Simulation summary

Within DD-RSH-CAM, a Sb dopant on a P site (Sb_P) in ordered In0.25Al0.75P in P-43m (alloy with ordered site occupancies) is found to have a closest antimony–aluminum distance, charge state +1 of 2.62 Å and an off-center displacement of Sb (charge state +1) of 0.09 Å.